formula & symmetry & case & functional & remark & result \\
\hline
ZnN2F2 & C2/m & at 2 GPa & SevenNet-l3i5+D3(BJ) (machine-learned potential) & - & V/N 13.5 Å³ per atom \\
FeSi & P6/mmm & - & TM & - & electronic DOS in a window of about ±0.2 eV centered on the Fermi energy 0.600 states/eV per atom; maximum spin magnetic moment on a single atom 1.325 Bohr magnetons \\
Li$_3$UO$_4$ & I4/mmm & - & PBEsol+U & - & maximum spin magnetic moment on a single atom 0.812 Bohr magnetons \\
Ag2Sc2SSe3 & C2 & - & HSE06 hybrid DFT & - & V/N 27.0 Å³ per atom \\
In4NAs2Bi & I-4 & - & DFT-LDA & - & bulk elastic modulus 65 GPa \\
rutile IrO$_2$ & - & - & DFT (PBEsol) & - & electronic DOS in a window of about ±0.2 eV centered on the Fermi energy 0.475 states/eV per atom; directionally averaged bare plasma frequency 3.946 eV; intraband plasma frequency ω$_p$ (E ∥ ab) 4.243 eV; intraband plasma frequency ω$_p$ (E ∥ c) 3.271 eV; orientation-averaged ρλ product 11.86 10⁻¹⁶ Ω m²; basal-plane ρλ 10.69 10⁻¹⁶ Ω m² \\
Ag$_2$SnSb & R3m & - & MACE-MPA-0 (machine-learned potential) & - & formation energy from the elements 0.07 eV/atom \\
Cu2MnSiSe4 & Fmm2 & - & SevenNet-0 (machine-learned potential) & - & bulk elastic modulus 60 GPa \\
Ta$_2$W$_2$Re & I4mm & - & HISS+SOC & - & electronic DOS in a window of about ±0.2 eV centered on the Fermi energy 0.275 states/eV per atom \\
rutile SnO$_2$ & - & +1.5% biaxial strain in the (100) plane & PET-MAD-S 1.6 (machine-learned potential) & - & lowest Γ-point phonon frequency excluding acoustic modes (imaginary reported as negative) 122.5 cm-1 \\
MnSF & P3m1 & - & r2SCAN+rVV10 & not the ground state & net spin moment 1.33 μB/atom \\
Ta$_3$Ir$_4$Cu & Pmmm & - & DFT (PBEsol) & - & V/N 15.0 Å³ per atom \\
full-Heusler VRu$_2$Si & - & - & HSEsol & not the ground state & maximum spin magnetic moment on a single atom 1.110 Bohr magnetons \\
Mn$_6$N & P-31m & - & HSE06 hybrid DFT & without LO-TO splitting & top zone-centre optical mode 661 cm-1 \\
BaLa$_2$InN & P4/mmm & - & r2SCAN+SOC & - & electronic DOS in a window of about ±0.2 eV centered on the Fermi energy 0.648 states/eV per atom \\
ScTi2B4 & Immm & - & BEEF-vdW & - & electronic DOS in a window of about ±0.2 eV centered on the Fermi energy 0.470 states/eV per atom \\